Computed values

Formula, Space group, Case, Method, Result, measured
tetragonal Rb3YF6, "I4/mmm, tetragonal", -, r2SCAN meta-GGA, calculated density 3.25 g cm⁻³; energy relative to competing phases 113 meV/atom; cohesive energy 4.62 eV/atom, -
Sc4MgAl8, R3m, -, r2SCAN meta-GGA, calculated density 2.90 g cm⁻³; energy relative to competing phases 143 meV/atom; cohesive energy 3.93 eV/atom; electronic DOS g(EF) 0.60 per eV per atom, -
orthorhombic Au3Ga, "Pmmn, orthorhombic", -, r2SCAN meta-GGA, calculated density 15.82 g cm⁻³; energy relative to competing phases 57 meV/atom; cohesive energy 3.33 eV/atom; electronic DOS g(EF) 0.29 per eV per atom, -
rock-salt SrSe, -, -, r2SCAN meta-GGA, calculated density 4.48 g cm⁻³; energy relative to competing phases -511 meV/atom; cohesive energy 4.54 eV/atom, "density = 4.54 g/cm³, cohesive energy = 4.02 eV per atom (heats of formation)"
triclinic Ba3P14, "P-1, triclinic", -, r2SCAN+rVV10, calculated density 2.81 g cm⁻³; energy relative to competing phases 83 meV/atom; cohesive energy 3.86 eV/atom, -
KCr4S8, P-6m2, -, DFT (PBEsol), calculated density 3.16 g cm⁻³, -
KZr3I6, P-1, no spin, r2SCAN+D3, calculated density 5.14 g cm⁻³, -
cubic MnCuBe4, "F-43m, cubic", -, DFT (PBE), calculated density 4.62 g cm⁻³; energy relative to competing phases 121 meV/atom; cohesive energy 3.80 eV/atom; electronic DOS g(EF) 0.47 per eV per atom, -
orthorhombic CsCuO2, "Cmcm, orthorhombic", -, r2SCAN+rVV10, calculated density 4.44 g cm⁻³; energy relative to competing phases -55 meV/atom; cohesive energy 3.82 eV/atom, -
tetragonal LuPt2BeSi, "P4/nmm, tetragonal", -, r2SCAN meta-GGA, calculated density 12.80 g cm⁻³; cohesive energy 5.83 eV/atom; electronic DOS g(EF) 0.364 per eV per atom, -
trigonal SrCrO3, "P3121, trigonal", -, r2SCAN+U, calculated density 5.58 g cm⁻³, -
L21 Rh2MnAl, -, -, r2SCAN+rVV10, calculated density 8.87 g cm⁻³; energy relative to competing phases -12 meV/atom; cohesive energy 5.55 eV/atom; electronic DOS g(EF) 0.47 per eV per atom, -
Ca7N, R-3m, -, r2SCAN+rVV10, calculated density 1.78 g cm⁻³; cohesive energy 2.85 eV/atom, -
beta-B2O3, Cmc21, -, r2SCAN+rVV10, calculated density 3.13 g cm⁻³; energy relative to competing phases -1864 meV/atom; cohesive energy 6.81 eV/atom, "density = 3.11 g/cm³ (B2O3-II); B2O3 (hexagonal, P3121): cohesive energy = 6.4718 eV per atom (0 K)"
orthorhombic CNCl, "Pmmn, orthorhombic", -, r2SCAN meta-GGA, calculated density 1.62 g cm⁻³; energy relative to competing phases 452 meV/atom; cohesive energy 4.22 eV/atom, -
tetragonal MnRuO4, "I41/a, tetragonal", -, r2SCAN+U, calculated density 6.12 g cm⁻³; energy relative to competing phases -5 meV/atom, -
monoclinic IrTe2I, "P21/c, monoclinic", -, r2SCAN+D4, calculated density 8.35 g cm⁻³, -
cubic NaAg2FeF6, "Fm-3m, cubic", -, r2SCAN+U, calculated density 5.10 g cm⁻³; energy relative to competing phases 61 meV/atom, -
tetragonal Cs2ZrWN4, "I-4, tetragonal", -, DFT (PBE), calculated density 5.62 g cm⁻³; energy relative to competing phases -32 meV/atom; cohesive energy 5.45 eV/atom, -
CaFe2AsP, P4/mmm, -, r2SCAN meta-GGA, calculated density 4.92 g cm⁻³; energy relative to competing phases 47 meV/atom; cohesive energy 4.20 eV/atom; electronic DOS g(EF) 0.14 per eV per atom, -
tetragonal RbTlI2, "I41/amd, tetragonal", -, r2SCAN meta-GGA, calculated density 4.79 g cm⁻³; energy relative to competing phases 4 meV/atom; cohesive energy 2.57 eV/atom, -
orthorhombic TiCl3, "Immm, orthorhombic", -, r2SCAN+rVV10, calculated density 2.47 g cm⁻³; energy relative to competing phases 197 meV/atom; cohesive energy 4.00 eV/atom, TiCl3 (hexagonal): density = 2.64 g/cm³ (298 K); TiCl3 (phase not stated): cohesive energy = 3.93 eV per atom (heats of formation)
Zn3NiS4, Pm-3m, -, r2SCAN meta-GGA, calculated density 5.07 g cm⁻³; energy relative to competing phases 249 meV/atom; cohesive energy 3.21 eV/atom, -
cubic Ca2HgSn, "Fm-3m, cubic", -, r2SCAN meta-GGA, calculated density 5.94 g cm⁻³; energy relative to competing phases -42 meV/atom; cohesive energy 2.70 eV/atom, -